PbBi2Po2Te2 (No. 166) was studied in HSE06, where its computed band gap equals 0.6 eV. Within PBEsol, Li2HfN2 (No. 164) is found to have a computed band gap of 1.8 eV. Within r²SCAN+rVV10, CsW4S8 (No. 2) is found to have a computed band gap of 0.0 eV. Within HSE06, LiSrBi (Pnma) is found to have a computed band gap of 1.0 eV. BAsO3 (P21) was studied in HSE06, where its computed band gap equals 5.6 eV. Within HSE06, antimony thiophosphate (No. 2) is found to have a computed band gap of 2.6 eV. Within HSE06, YAuCl6 (No. 5) is found to have a computed band gap of 2.3 eV. Within HSE06, Cs2GeCl2F4 (No. 139) is found to have a computed band gap of 6.0 eV. Sn7S8 (Fm-3m) was studied in HSE06, where its computed band gap equals 0.0 eV. BaCd2Sb2 (No. 164) was studied in HSE06, where its computed band gap equals 0.5 eV. WNSCl (No. 5) was studied in HSE06, where its computed band gap equals 0.2 eV. CaV2O6 (C2/m) was studied in HSE06, where its computed band gap equals 4.5 eV. sodium azide (No. 8) was studied in HSE06, where its computed band gap equals 4.8 eV. Within HSE06, MgCd2TeO6 (No. 14) is found to have a computed band gap of 3.4 eV. Within r²SCAN+rVV10, CaIn7N2 (No. 164) is found to have a computed band gap of 0.0 eV. Within r²SCAN+rVV10, Tl4AuI3 (Im-3m) is found to have a computed band gap of 0.9 eV.